DFT results

HSE06 predicts that ordered CuCl0.5I0.25Br0.25 (space group I-4) has a density of 4.799 g/cm³, a mean distance to the nearest neighbour of 2.424 Å, a lattice constant a of 5.675 Å, a lattice constant c of 11.43 Å and a mean distance from the Cu site to its 4 nearest neighbours of 2.466 Å.